Simulation summary

1. polar Pca2₁ Hf<sub>0.5</sub>Zr<sub>0.5</sub>O<sub>2</sub> with cation-site fractions of 6.25% Sc and 6.25% Ta, no applied stress, one SQS realization with cell contents Hf<sub>14</sub>Zr<sub>14</sub>Sc<sub>2</sub>Ta<sub>2</sub>O<sub>64</sub>: r²SCAN one third of the trace of the static dielectric tensor at fixed strain 24.1, clamped static relative permittivity along a (long axis) 20.9, κ along b (static, fixed strain) 26.3, static dielectric tensor component ε<sub>33</sub> at fixed strain, with 3 along the polar axis c 25.0
2. isolated Co atom on defective free-standing ML 1T-ZrS<sub>2</sub> (one V_S, upper S sublayer): r2SCAN+rVV10 (remark: this method missed its lab check) binding energy at the global-minimum site with respect to the free atom, positive if bound 4.48 eV, penetration transition-state energy vs. free atom -2.28 eV, adsorption energy at the most stable site relative to bulk Co, negative if more stable than the bulk 0.41 eV, energy of the penetration transition state referenced to bulk Co 2.61 eV, energy of the lowest-energy site referenced to the adatom on the pristine sheet -0.68 eV, transition-state energy for passing through the sheet, relative to an adatom on the pristine sheet 1.52 eV
3. surface decomposition of CH<sub>3</sub>OH* to CH<sub>3</sub>O* + H* on the Si termination of TiSi<sub>2</sub>(111) in the C54 phase: rev-vdW-DF2 (remark: not checked against measurements) reaction energy for separately adsorbed reactants and products -0.84 eV
4. HF adsorbed on clean Si(100)-p(2×2) with tilted dimers, 3.4 molecules nm⁻², reaction HF(g) → HF(surface, split or whole), surface unit cell of 1.18 nm²: r2SCAN+rVV10 (remark: this method missed its lab check on metals) average reaction energy from zero to this coverage -3.17 eV, coverage-averaged reaction energy, 1.7 nm⁻² → this coverage -3.20 eV